| Crystal | Symmetry | Functional | Incompressibility [GPa] |
|---|---|---|---|
| tetragonal FeBiO4 | I4_1md, No. 109 | DFT (PBEsol) | 111 |